formula, symmetry, theory, volume [Å³/atom]
Cs2IrO3, "Immm, orthorhombic", r2SCAN, 21.8